DFT results

With PET-OMAD-S+D3(BJ) (machine-learned potential), we obtain for the (11-20) surface of Ga2Al3As2Sb3 (R3m) (6.3 Å film) an E_surf of 0.8 J m⁻².

Calculations on hexagonal Al3Pd2PtZr3(10-10) (No. 189) (6.0 Å slab) with r2SCAN+SOC yield an E_surf of 2.0 J m⁻².

Calculations on the (101) surface of CuAl5 (P4/mmm) (10.9 Å film) with EAM (force field) yield an E_surf of 1.2 J m⁻².

Calculations on monoclinic HgNa2F4(001) (No. 12) (10.2 Å slab) with PBEsol yield an E_surf of 0.2 J m⁻².

With MACE-MPA-0 (machine-learned potential), we obtain for orthorhombic PdRb2Se2(100) (No. 71) (7.6 Å slab) an E_surf of 0.5 J m⁻².

With r²SCAN, we obtain for the (001) surface of Sr2LaF8 (Immm) (18.2 Å film) an E_surf of 0.7 J m⁻².

With LDA, we obtain for the (111) surface of CaTl3 (Pm-3m) (22.0 Å film) (remark: doubtful: it includes the strain energy of another functional's geometry) an E_surf of 0.6 J m⁻².

With HISS, we obtain for tetragonal NiRhLaP2(100) (No. 129) (6.1 Å slab) (remark: doubtful: it includes the strain energy of another functional's geometry) an E_surf of 1.1 J m⁻².